Computed values

Calculations on AcBIn2Ru2 in P3 with r2SCAN yield a formation energy per atom of -0.23 eV atom⁻¹.
Calculations on BrCl4Zr in P-1 with r2SCAN yield a conduction-band effective mass of 1.96 m₀.
Calculations on Tl4V2O7 (thallium pyrovanadate) in R-3m with r2SCAN+rVV10 yield a formation energy per atom of -1.84 eV atom⁻¹.
Calculations on Li2S8Zr5 in C2/m with r2SCAN yield a transparency bandwidth above the lowest plasmon energy of 0.00 eV, a width of the hyperbolic energy window of 0.00 eV, a C* of 33, a lightness L* of 54, a color coordinate a* of 33 and a yellowness (b*) of 3.
With HSE06, we obtain for NbRuAs in Ima2 a calculated E_gap of 0.00 eV.
Calculations on Al2BaPt3 in P6/mmm with r2SCAN yield a ρ_calc of 11.30 g/cm^3, a formation energy ΔE_cp relative to the most competing phases of 5 meV/atom, a cohesive energy of the solid of 5.41 eV atom⁻¹ and an electronic density of states at the Fermi level N(E_F) of 0.36 per eV per atom.
Calculations on BrI3Sr2 in P21 with r2SCAN+rVV10 yield a hydrostatic charge constant (d_h) of 23.8 pC/N, a lowest principal piezoelectric d coefficient (E ∥ polar axis) of -16.1 pC/N, a maximum shear-mode piezoelectric charge coefficient of 34.0 pC/N and a max. thickness-shear k² of 10.2 %.
Calculations on RbNaSb2S4 in P2/c with r2SCAN+rVV10 yield a calculated smallest direct gap of 1.68 eV.
With r2SCAN, we obtain for wurtzite boron arsenide in P63mc a net magnetization of 0.00 μB per atom.
With vdW-DF3-opt2, we obtain for I4Pb3SrTe2 in P-3m1 a formation energy per atom of -0.85 eV atom⁻¹.
Calculations on BaCu2SnSe4 (copper barium tin selenide) in Ama2 with r2SCAN yield a formation energy per atom of -0.88 eV atom⁻¹.
Calculations on diopside-type CaGe2MgO6 with r2SCAN yield a formation energy per atom of -2.46 eV atom⁻¹.